Relaxed structures from a DFT study of interstitial Zn at the Al core of the 30° Shockley partial in AlAs (F-43m)

They can include metastable forms and reference structures, such as a clean host or a free molecule. Learned potentials proposed many of the starting structures, and made any amorphous part.

The defect in the perfect supercell (Al288As288Zn, charge +1, net moment 1 μB), relaxed in r2SCAN:
577
Lattice="20.8685 -19.675 0 20.8685 19.675 0 0 0 16.0646" pbc="T T T"
As 20.867 -17.216 0
Al 23.186 -16.399 0
As 16.233 -13.93 0
As 23.181 -13.941 0
Al 18.552 -13.113 0
Al 25.499 -13.128 0
As 11.594 -10.655 0
As 18.549 -10.655 0
As 25.49 -10.669 0
Al 27.807 -9.874 0
Al 13.912 -9.836 0
Al 20.866 -9.837 0
As 13.912 -7.377 0
As 20.863 -7.378 0
As 27.734 -7.411 -0.001
Al 9.276 -6.558 0
Al 16.229 -6.558 0
Al 23.177 -6.557 0
Al 30.012 -6.605 0.002
As 9.275 -4.099 0
As 16.23 -4.099 0
As 23.184 -4.099 0
As 30.131 -4.092 0.001
As 37.11 -4.096 0.002
Al 4.64 -3.279 0
Al 11.594 -3.28 0
Al 18.548 -3.279 0
Al 25.498 -3.275 0
Al 32.461 -3.141 0.003
As 4.637 -0.82 0
As 11.594 -0.82 0
As 18.55 -0.821 0
As 25.504 -0.819 0
As 39.421 -0.818 0
As 32.462 -0.724 0
Al 0.005 0.001 0
Al 6.957 -0.002 0
Al 13.912 -0.003 0
Al 20.867 0 0
Al 27.818 0.006 0
Al 34.809 0.028 0
As 6.955 2.458 0
As 13.913 2.457 0
As 20.869 2.459 0
As 27.824 2.461 0
As 34.786 2.477 0
Al 9.274 3.272 0
Al 16.232 3.274 0
Al 23.187 3.28 0
Al 30.139 3.288 0
Al 37.108 3.29 0
As 9.273 5.734 0
As 16.234 5.735 0
As 23.189 5.738 -0.001
As 30.143 5.744 0
Al 11.593 6.54 0
Al 18.553 6.554 0
Al 25.507 6.559 0
Al 32.462 6.562 0
As 11.592 9.007 0.001
As 18.553 9.015 0
As 25.507 9.018 0
Al 13.912 9.807 -0.001
Al 20.874 9.836 0
Al 27.826 9.839 0
As 20.873 12.295 0
As 27.826 12.298 0
Al 16.259 13.126 -0.001
Al 23.193 13.117 0
As 23.189 15.576 0
Al 18.567 16.401 0.001
Al 19.711 -16.395 2.009
As 19.707 -13.936 2.008
As 26.662 -13.939 2.008
Al 15.073 -13.113 2.009
Al 22.026 -13.119 2.009
As 15.071 -10.655 2.008
As 22.023 -10.659 2.009
As 28.978 -10.662 2.01
Al 10.435 -9.836 2.008
Al 17.389 -9.836 2.008
Al 24.339 -9.842 2.011
As 10.435 -7.377 2.008
As 17.388 -7.378 2.008
As 24.328 -7.382 2.013
As 31.296 -7.389 2.018
Al 12.753 -6.558 2.008
Al 19.705 -6.558 2.009
Al 26.634 -6.555 2.031
As 5.798 -4.099 2.008
As 12.753 -4.099 2.008
As 19.708 -4.099 2.008
As 26.659 -4.099 2.009
As 33.629 -4.091 2.019
Al 8.117 -3.28 2.008
Al 15.071 -3.28 2.008
Al 22.024 -3.278 2.009
Al 28.968 -3.269 2.031
Al 35.967 -3.268 2.01
As 1.16 -0.82 2.008
As 8.115 -0.82 2.008
As 15.072 -0.82 2.008
As 22.027 -0.82 2.008
As 28.982 -0.815 2.009
As 35.943 -0.815 2.01
Al 3.48 -0.001 2.008
Al 10.434 -0.003 2.008
Al 17.39 -0.002 2.008
Al 24.343 0.002 2.009
Al 31.289 0.028 2.031
Al 38.267 0.005 2.009
As 3.477 2.458 2.008
As 10.434 2.457 2.008
As 17.392 2.457 2.007
As 24.347 2.46 2.008
As 31.3 2.478 2.013
As 38.26 2.462 2.009
Al 5.796 3.275 2.008
Al 12.753 3.272 2.008
Al 19.71 3.277 2.008
Al 26.663 3.282 2.009
Al 33.624 3.288 2.011
As 12.754 5.734 2.009
As 19.711 5.737 2.008
As 26.666 5.739 2.008
As 33.622 5.743 2.009
Al 8.113 6.548 2.009
Al 15.074 6.548 2.008
Al 22.03 6.557 2.007
Al 28.983 6.562 2.009
As 15.076 9.013 2.009
As 22.03 9.016 2.007
As 28.984 9.02 2.008
Al 10.431 9.807 2.01
Al 17.398 9.832 2.007
Al 24.349 9.837 2.008
As 17.396 12.293 2.009
As 24.349 12.296 2.007
Al 19.72 13.117 2.008
Al 26.668 13.117 2.008
As 19.714 15.576 2.009
Al 22.035 16.397 2.009
Al 33.683 -6.603 2.115
As 20.869 -17.215 4.016
Al 23.188 -16.397 4.016
As 16.23 -13.935 4.016
As 23.186 -13.937 4.016
Al 18.549 -13.116 4.016
Al 25.503 -13.12 4.017
As 11.594 -10.655 4.016
As 18.547 -10.658 4.016
As 25.503 -10.659 4.017
Al 13.912 -9.835 4.017
Al 20.865 -9.838 4.017
Al 27.819 -9.844 4.02
As 13.912 -7.377 4.016
As 20.861 -7.379 4.018
As 27.819 -7.382 4.018
Al 9.276 -6.558 4.016
Al 16.229 -6.558 4.016
Al 23.175 -6.558 4.022
Al 30.127 -6.551 4.037
As 9.275 -4.099 4.016
As 16.23 -4.099 4.016
As 23.184 -4.099 4.017
As 30.14 -4.097 4.023
As 37.104 -4.099 4.02
Al 4.641 -3.279 4.016
Al 11.594 -3.28 4.016
Al 18.548 -3.28 4.016
Al 25.498 -3.276 4.021
Al 32.449 -3.268 4.037
As 4.638 -0.82 4.016
As 11.594 -0.82 4.016
As 18.55 -0.821 4.015
As 25.504 -0.819 4.016
As 32.463 -0.814 4.018
As 39.42 -0.819 4.017
Al 0.004 0.002 4.017
Al 6.957 -0.002 4.016
Al 13.912 -0.003 4.016
Al 20.867 0 4.016
Al 27.819 0.005 4.021
Al 34.784 0.006 4.02
As 6.955 2.458 4.016
As 13.913 2.457 4.016
As 20.869 2.459 4.015
As 27.824 2.462 4.017
As 34.782 2.462 4.017
Al 9.274 3.274 4.016
Al 16.232 3.274 4.015
Al 23.187 3.279 4.016
Al 30.139 3.29 4.022
Al 37.102 3.282 4.017
As 9.274 5.735 4.017
As 16.234 5.735 4.016
As 23.189 5.738 4.015
As 30.142 5.746 4.018
Al 11.593 6.547 4.017
Al 18.553 6.554 4.016
Al 25.507 6.559 4.016
Al 32.462 6.563 4.017
As 11.595 9.012 4.02
As 18.553 9.015 4.016
As 25.508 9.018 4.016
Al 13.921 9.801 4.027
Al 20.874 9.836 4.016
Al 27.826 9.839 4.016
As 20.873 12.295 4.016
As 27.826 12.298 4.015
Al 16.268 13.12 4.027
Al 23.193 13.117 4.015
As 23.189 15.576 4.017
Al 18.56 16.399 4.017
As 13.959 12.264 4.085
Al 19.71 -16.395 6.024
As 19.708 -13.936 6.024
As 26.664 -13.938 6.024
Al 15.072 -13.115 6.025
Al 22.026 -13.118 6.025
As 15.071 -10.657 6.024
As 22.026 -10.658 6.024
As 28.982 -10.66 6.025
Al 10.434 -9.836 6.024
Al 17.389 -9.837 6.024
Al 24.342 -9.839 6.025
As 10.434 -7.377 6.024
As 17.387 -7.378 6.025
As 24.343 -7.38 6.025
As 31.303 -7.382 6.027
Al 12.752 -6.558 6.024
Al 19.704 -6.558 6.026
Al 26.657 -6.557 6.028
Al 33.615 -6.555 6.047
As 5.798 -4.098 6.024
As 12.753 -4.099 6.024
As 19.707 -4.099 6.024
As 26.662 -4.099 6.025
As 33.625 -4.099 6.027
Al 8.117 -3.28 6.024
Al 15.071 -3.28 6.024
Al 22.023 -3.278 6.025
Al 28.974 -3.273 6.032
Al 35.945 -3.274 6.027
As 1.161 -0.819 6.024
As 8.116 -0.82 6.024
As 15.072 -0.821 6.024
As 22.026 -0.819 6.024
As 28.983 -0.817 6.026
As 35.942 -0.818 6.025
Al 3.48 0 6.024
Al 10.434 -0.003 6.024
Al 17.39 -0.003 6.023
Al 24.343 0.002 6.025
Al 31.299 0.007 6.028
Al 38.263 0.003 6.025
As 3.478 2.459 6.024
As 10.434 2.458 6.024
As 17.392 2.456 6.022
As 24.346 2.46 6.024
As 31.303 2.463 6.025
As 38.259 2.46 6.024
Al 5.796 3.277 6.024
Al 12.753 3.273 6.024
Al 19.71 3.277 6.023
Al 26.663 3.282 6.025
Al 33.622 3.283 6.025
As 12.754 5.735 6.025
As 19.712 5.736 6.023
As 26.666 5.74 6.024
As 33.621 5.74 6.024
Al 15.076 6.543 6.027
Al 8.113 6.553 6.025
Al 22.03 6.557 6.023
Al 28.983 6.563 6.026
As 15.081 9.003 6.032
As 22.031 9.016 6.023
As 28.984 9.02 6.025
Al 10.43 9.831 6.027
Al 17.399 9.831 6.025
Al 24.35 9.837 6.023
As 17.407 12.292 6.033
As 24.351 12.296 6.023
Al 19.725 13.117 6.027
Al 26.669 13.118 6.023
As 19.713 15.576 6.025
Al 22.033 16.397 6.025
As 20.868 -17.215 8.032
Al 23.187 -16.396 8.032
As 16.231 -13.936 8.032
As 23.186 -13.937 8.032
Al 18.549 -13.116 8.032
Al 25.504 -13.119 8.032
As 11.593 -10.656 8.032
As 18.548 -10.657 8.032
As 25.504 -10.659 8.032
Al 13.912 -9.836 8.032
Al 20.866 -9.838 8.032
Al 27.82 -9.841 8.032
As 13.911 -7.378 8.032
As 20.866 -7.379 8.032
As 27.822 -7.38 8.032
Al 9.276 -6.558 8.032
Al 16.228 -6.558 8.032
Al 23.182 -6.558 8.032
Al 30.136 -6.557 8.033
As 9.275 -4.099 8.032
As 16.23 -4.099 8.032
As 23.184 -4.099 8.032
As 30.142 -4.099 8.033
As 37.103 -4.098 8.033
Al 4.641 -3.278 8.032
Al 11.594 -3.28 8.032
Al 18.547 -3.279 8.032
Al 25.498 -3.276 8.032
Al 32.458 -3.273 8.032
As 4.638 -0.82 8.032
As 11.594 -0.821 8.032
As 18.549 -0.82 8.032
As 25.504 -0.819 8.032
As 32.463 -0.818 8.032
As 39.42 -0.819 8.032
Al 0.003 0.002 8.032
Al 6.957 -0.001 8.032
Al 13.912 -0.003 8.032
Al 20.866 0 8.032
Al 27.819 0.005 8.032
Al 34.782 0.005 8.032
As 6.956 2.459 8.032
As 13.913 2.457 8.032
As 20.869 2.459 8.032
As 27.824 2.462 8.033
As 34.782 2.461 8.032
Al 9.274 3.275 8.032
Al 16.233 3.269 8.032
Al 23.186 3.28 8.032
Al 30.142 3.283 8.032
Al 37.101 3.282 8.032
As 9.274 5.736 8.032
As 16.237 5.728 8.031
As 23.188 5.738 8.032
As 30.143 5.74 8.032
Al 11.593 6.551 8.032
Al 18.555 6.552 8.032
Al 25.506 6.559 8.032
Al 32.462 6.561 8.032
As 11.594 9.014 8.033
As 18.557 9.013 8.032
As 25.507 9.018 8.032
Al 13.913 9.827 8.031
Al 20.876 9.835 8.032
Al 27.825 9.84 8.032
As 13.923 12.289 8.029
As 20.881 12.294 8.031
As 27.825 12.298 8.032
Al 16.241 13.119 8.031
Al 23.198 13.117 8.032
As 23.19 15.576 8.032
Al 18.556 16.398 8.032
Al 19.71 -16.395 10.04
As 19.708 -13.936 10.04
As 26.664 -13.938 10.04
Al 15.072 -13.115 10.04
Al 22.026 -13.118 10.04
As 15.071 -10.657 10.04
As 22.026 -10.658 10.04
As 28.982 -10.66 10.039
Al 10.434 -9.836 10.04
Al 17.389 -9.837 10.04
Al 24.342 -9.839 10.039
As 10.434 -7.377 10.04
As 17.387 -7.378 10.04
As 24.343 -7.379 10.04
As 31.303 -7.382 10.038
Al 12.752 -6.558 10.04
Al 19.704 -6.558 10.038
Al 26.657 -6.557 10.037
Al 33.615 -6.555 10.011
As 5.798 -4.098 10.04
As 12.753 -4.099 10.04
As 19.707 -4.099 10.04
As 26.661 -4.099 10.039
As 33.624 -4.099 10.039
Al 8.117 -3.28 10.04
Al 15.071 -3.28 10.04
Al 22.023 -3.278 10.039
Al 28.973 -3.272 10.032
Al 35.945 -3.274 10.038
As 1.16 -0.819 10.04
As 8.116 -0.82 10.04
As 15.072 -0.821 10.04
As 22.026 -0.819 10.04
As 28.983 -0.817 10.039
As 35.942 -0.818 10.04
Al 3.48 0 10.04
Al 10.434 -0.003 10.04
Al 17.39 -0.003 10.041
Al 24.343 0.002 10.039
Al 31.299 0.006 10.036
Al 38.263 0.003 10.04
As 3.478 2.459 10.04
As 10.434 2.458 10.04
As 17.392 2.456 10.041
As 24.346 2.46 10.04
As 31.303 2.462 10.04
As 38.259 2.46 10.04
Al 5.796 3.277 10.04
Al 12.753 3.273 10.04
Al 19.71 3.277 10.04
Al 26.663 3.282 10.04
Al 33.622 3.283 10.039
As 12.754 5.735 10.039
As 19.712 5.737 10.041
As 26.665 5.74 10.04
As 33.621 5.74 10.04
Al 15.076 6.542 10.036
Al 8.113 6.553 10.04
Al 22.03 6.557 10.04
Al 28.983 6.563 10.039
As 15.082 9.002 10.029
As 22.031 9.016 10.041
As 28.984 9.02 10.04
Al 10.43 9.831 10.038
Al 17.4 9.831 10.038
Al 24.35 9.837 10.04
As 17.409 12.292 10.029
As 24.35 12.296 10.041
Al 19.726 13.117 10.036
Al 26.669 13.118 10.041
As 19.713 15.576 10.039
Al 22.033 16.397 10.04
As 20.869 -17.215 12.048
Al 23.188 -16.396 12.048
As 16.23 -13.935 12.048
As 23.186 -13.937 12.048
Al 18.549 -13.116 12.048
Al 25.504 -13.12 12.047
As 11.594 -10.655 12.048
As 18.547 -10.658 12.048
As 25.503 -10.659 12.047
Al 13.912 -9.836 12.048
Al 20.864 -9.838 12.047
Al 27.819 -9.843 12.044
As 13.911 -7.377 12.048
As 20.861 -7.379 12.046
As 27.82 -7.381 12.047
Al 9.276 -6.558 12.048
Al 16.229 -6.558 12.048
Al 23.174 -6.558 12.043
Al 30.128 -6.549 12.028
As 9.275 -4.099 12.048
As 16.23 -4.099 12.048
As 23.183 -4.099 12.048
As 30.137 -4.096 12.042
As 37.104 -4.099 12.046
Al 4.64 -3.279 12.048
Al 11.594 -3.28 12.048
Al 18.548 -3.28 12.048
Al 25.498 -3.276 12.044
Al 32.447 -3.269 12.028
As 4.638 -0.82 12.048
As 11.594 -0.82 12.048
As 18.55 -0.821 12.049
As 25.504 -0.819 12.048
As 32.463 -0.815 12.047
As 39.42 -0.819 12.047
Al 0.004 0.002 12.048
Al 6.957 -0.002 12.048
Al 13.912 -0.003 12.048
Al 20.867 0 12.048
Al 27.819 0.005 12.044
Al 34.784 0.006 12.045
As 6.955 2.458 12.048
As 13.913 2.457 12.048
As 20.869 2.459 12.048
As 27.824 2.462 12.048
As 34.782 2.461 12.048
Al 9.274 3.274 12.048
Al 16.232 3.274 12.049
Al 23.187 3.279 12.048
Al 30.139 3.29 12.042
Al 37.102 3.282 12.047
As 9.274 5.735 12.047
As 16.234 5.735 12.048
As 23.189 5.738 12.048
As 30.142 5.745 12.046
Al 11.593 6.547 12.047
Al 18.553 6.554 12.048
Al 25.507 6.559 12.048
Al 32.462 6.562 12.047
As 11.595 9.013 12.045
As 18.553 9.015 12.048
As 25.507 9.018 12.048
Al 13.922 9.797 12.035
Al 20.874 9.836 12.048
Al 27.826 9.839 12.048
As 13.965 12.259 11.968
As 20.873 12.295 12.048
As 27.826 12.298 12.049
Al 16.273 13.12 12.035
Al 23.193 13.117 12.049
As 23.189 15.576 12.048
Al 18.56 16.399 12.047
Al 33.694 -6.61 13.936
As 31.299 -7.387 14.046
Al 26.633 -6.555 14.033
As 33.628 -4.094 14.047
Al 28.968 -3.268 14.036
Al 31.288 0.028 14.033
Al 19.711 -16.395 14.056
As 19.707 -13.937 14.056
As 26.663 -13.939 14.056
Al 15.073 -13.113 14.056
Al 22.026 -13.119 14.056
As 15.071 -10.655 14.056
As 22.023 -10.659 14.056
As 28.98 -10.661 14.055
Al 10.435 -9.836 14.056
Al 17.389 -9.836 14.056
Al 24.339 -9.842 14.053
As 10.435 -7.377 14.056
As 17.388 -7.378 14.056
As 24.328 -7.382 14.052
Al 12.753 -6.558 14.056
Al 19.705 -6.558 14.056
As 5.797 -4.099 14.056
As 12.753 -4.099 14.056
As 19.708 -4.099 14.056
As 26.659 -4.099 14.056
Al 8.117 -3.28 14.056
Al 15.071 -3.28 14.056
Al 22.024 -3.278 14.056
Al 35.968 -3.27 14.059
As 1.16 -0.82 14.056
As 8.115 -0.82 14.056
As 15.072 -0.82 14.056
As 22.027 -0.82 14.056
As 28.982 -0.815 14.056
As 35.942 -0.816 14.055
Al 3.48 -0.001 14.056
Al 10.434 -0.003 14.056
Al 17.39 -0.002 14.056
Al 24.343 0.002 14.056
Al 38.267 0.004 14.056
As 3.477 2.459 14.056
As 10.434 2.457 14.056
As 17.392 2.457 14.056
As 24.347 2.46 14.056
As 31.3 2.478 14.052
As 38.259 2.461 14.056
Al 5.796 3.275 14.056
Al 12.753 3.272 14.056
Al 19.71 3.277 14.056
Al 26.663 3.282 14.056
Al 33.624 3.288 14.053
As 12.754 5.734 14.055
As 19.711 5.737 14.056
As 26.666 5.739 14.056
As 33.622 5.743 14.056
Al 8.113 6.548 14.056
Al 15.074 6.547 14.056
Al 22.03 6.557 14.056
Al 28.983 6.562 14.056
As 15.076 9.012 14.055
As 22.03 9.016 14.056
As 28.984 9.02 14.056
Al 10.433 9.808 14.057
Al 17.398 9.831 14.057
Al 24.349 9.837 14.056
As 17.397 12.293 14.055
As 24.349 12.296 14.056
Al 19.72 13.117 14.056
Al 26.668 13.117 14.056
As 19.713 15.576 14.055
Al 22.034 16.397 14.056
Zn 32.463 -5.742 16.049
As 13.925 12.288 16.061
